First-principles data

| Formula | Case | Functional | Remark | Result |
|---|---|---|---|---|
| amorphous In-Ga-Zn oxide (In:Ga:Zn = 1:1:4) | O atom (bonded to 2 In and 2 Zn; 2.93 Å from the defect) at interstitial H (charge +1; as a hydroxyl; nearest metals Zn at 2.4 Å, In at 2.5 Å, Zn at 2.5 Å, In at 2.6 Å and Zn at 2.7 Å) | HSE06 on r2SCAN geometries | such values missed their lab check; a learned potential made the glass; includes a lasting rearrangement of the glass | ¹⁷O quadrupolar coupling constant C_Q -2.93 MHz |
| amorphous ternary oxide containing gallium and zinc in a mole ratio of 1 to 5 | O atom (bonded to 2 Ga and 1 Zn at 1.85 to 1.97 Å), defect-free, quenched sample 5 | r2SCAN with semicore states | such values missed their lab check; a learned potential made the glass | ¹⁷O quadrupolar coupling constant C_Q 5.46 MHz |
| non-crystalline In–Ga–Zn oxide with [In]:[Ga]:[Zn] = 1:2:1 | O atom (neighbours Ga at 1.87 Å (which has 4 O), Ga at 1.92 Å (3 O), Zn at 2.02 Å (4 O), In at 2.31 Å (6 O); 3.04 Å from the defect) at interstitial H (charge -1; as H on metal; nearest metals Ga at 1.5 Å, Zn at 2.3 Å, Ga at 3.1 Å, Ga at 3.2 Å and Ga at 3.2 Å) | r²SCAN | such values missed their lab check; a learned potential made the glass; usually not the lowest form at this charge | ¹⁷O quadrupolar coupling constant C_Q 2.32 MHz; η (EFG) 0.06 |
| amorphous ternary oxide containing indium and gallium in a mole ratio of 1 to 2 | O atom (bonded to 2 In and 1 Ga at 1.87 to 2.15 Å), defect-free, quenched sample 8 | r2SCAN with semicore states | such values missed their lab check; a learned potential made the glass | ¹⁷O quadrupolar coupling constant C_Q 5.01 MHz |
| non-crystalline In–Ga–Zn oxide with [In]:[Ga]:[Zn] = 2:1:3 | O atom (neighbours Zn at 2.01 Å (which has 4 O), In at 2.13 Å (5 O), In at 2.16 Å (5 O), In at 2.23 Å (5 O); 2.6 Å from the defect) at an O vacancy holding two H (charge 0; as two H on metals; the missing O was bonded to 3 In and 1 Zn; nearest metals In at 2.0 Å, In at 2.1 Å, Zn at 2.5 Å, In at 2.6 Å and Zn at 3.2 Å) | HSE06 on r2SCAN geometries | such values missed their lab check; a learned potential made the glass | ¹⁷O quadrupolar coupling constant C_Q -3.59 MHz; η (EFG) 0.31 |
| non-crystalline In–Ga–Zn oxide with [In]:[Ga]:[Zn] = 4:1:1 | O atom (bonded to 4 In at 2.08 to 2.47 Å), defect-free, quenched sample 7 | LAK on r2SCAN geometries | such values missed their lab check; a learned potential made the glass | ¹⁷O quadrupolar coupling constant C_Q -2.28 MHz |
| amorphous ternary oxide containing gallium and zinc in a mole ratio of 1 to 1 | O atom (bonded to 2 Ga and 1 Zn at 1.83 to 1.95 Å) (the higher in coupling of 2 such), defect-free, quenched sample 3 | LAK on r2SCAN geometries | such values missed their lab check; a learned potential made the glass | ¹⁷O quadrupolar coupling constant C_Q 4.69 MHz |
| amorphous In-Ga-Zn oxide (In:Ga:Zn = 10:1:1) | O atom (bonded to 3 In and 1 Zn; 2.80 Å from the defect) at an O vacancy (charge 0; the missing O was bonded to 4 In; nearest metals In at 1.5 Å, In at 1.9 Å, In at 2.4 Å, In at 2.6 Å and In at 3.7 Å) | HSE06 on r2SCAN geometries | such values missed their lab check; a learned potential made the glass; includes a lasting rearrangement of the glass; the sign means little, as η is near 1 | ¹⁷O quadrupolar coupling constant C_Q 2.30 MHz |
| non-crystalline In–Ga–Zn oxide with [In]:[Ga]:[Zn] = 2:1:1 | O atom (bonded to 2 In and 1 Zn; to 3 In and 1 Zn without the defect; 2.10 Å from the defect) at interstitial H (charge -1; as a hydroxyl; nearest metals Zn at 2.6 Å, In at 2.7 Å, In at 3.0 Å, In at 3.1 Å and In at 3.1 Å) | HSE06 on r2SCAN geometries | such values missed their lab check; a learned potential made the glass; metals trap two of the electrons, and in HSE06 such forms are almost never as stable as charge +1; includes a lasting rearrangement of the glass | ¹⁷O quadrupolar coupling constant C_Q 3.12 MHz |
| amorphous In-Zn oxide (In:Zn = 2:1) | O atom (bonded to 3 In and 1 Zn; 2.97 Å from the defect) at an O vacancy holding one H (charge -1; as H on metal; the missing O was bonded to 3 In and 1 Zn; nearest metals In at 1.9 Å, In at 2.1 Å, In at 2.6 Å, Zn at 2.7 Å and In at 2.9 Å) | LAK on r2SCAN geometries | such values missed their lab check; a learned potential made the glass; it may ionize in a larger cell; metals trap two of the electrons, and in HSE06 such forms are almost never as stable as charge +1; the sign means little, as η is near 1 | ¹⁷O quadrupolar coupling constant C_Q -3.00 MHz |
| non-crystalline In–Ga–Zn oxide with [In]:[Ga]:[Zn] = 1:4:1 | O atom (bonded to 1 In, 1 Ga and 1 Zn; 3.23 Å from the defect) at interstitial H (charge -1; as H on metal; nearest metals In at 1.8 Å, Ga at 2.2 Å, Ga at 2.5 Å, Ga at 2.7 Å and In at 2.8 Å) | LAK on r2SCAN geometries | such values missed their lab check; a learned potential made the glass; usually not the lowest form at this charge; includes a lasting rearrangement of the glass | ¹⁷O quadrupolar coupling constant C_Q 4.39 MHz |
| amorphous ternary oxide containing indium and gallium in a mole ratio of 3 to 1 | O atom (bonded to 3 In and 1 Ga; 3.81 Å from the defect) at interstitial H (charge -1; as H on metal; nearest metals In at 1.9 Å, In at 1.9 Å, In at 2.4 Å, In at 3.1 Å and In at 3.2 Å) | LAK on r2SCAN geometries | such values missed their lab check; a learned potential made the glass; usually not the lowest form at this charge | ¹⁷O quadrupolar coupling constant C_Q -1.75 MHz |
| amorphous ternary oxide containing indium and zinc in a mole ratio of 1 to 5 | O atom (bonded to 2 In and 2 Zn; 3.18 Å from the defect) at interstitial H (charge +1; as a hydroxyl; nearest metals Zn at 2.2 Å, Zn at 2.4 Å, Zn at 2.5 Å, Zn at 2.6 Å and Zn at 3.0 Å) | r²SCAN | such values missed their lab check; a learned potential made the glass; includes a lasting rearrangement of the glass | ¹⁷O quadrupolar coupling constant C_Q 2.50 MHz; η (EFG) 0.49 |
| non-crystalline In–Ga–Zn oxide with [In]:[Ga]:[Zn] = 3:2:1 | O atom (bonded to 3 In at 2.05 to 2.11 Å), defect-free, quenched sample 4 | r2SCAN with semicore states | such values missed their lab check; a learned potential made the glass | ¹⁷O quadrupolar coupling constant C_Q 2.15 MHz |
| amorphous Ga-Zn oxide (Ga:Zn = 5:1) | O atom (bonded to 3 Ga; 3.35 Å from the defect) at interstitial H (charge +1; as a hydroxyl; nearest metals Ga at 2.4 Å, Zn at 2.5 Å, Ga at 3.0 Å, Ga at 3.1 Å and Ga at 3.2 Å) | r²SCAN | such values missed their lab check; a learned potential made the glass | ¹⁷O quadrupolar coupling constant C_Q 4.26 MHz; η (EFG) 0.34 |
| amorphous In-Ga oxide (In:Ga = 2:1) | O atom (bonded to 3 In and 1 Ga; 2.74 Å from the defect) at an O vacancy (charge 0; the missing O was bonded to 3 In and 1 Ga; nearest metals In at 2.0 Å, In at 2.1 Å, In at 2.1 Å, Ga at 2.3 Å and Ga at 4.0 Å) | LAK on r2SCAN geometries | such values missed their lab check; a learned potential made the glass; it may ionize in a larger cell | ¹⁷O quadrupolar coupling constant C_Q 2.55 MHz |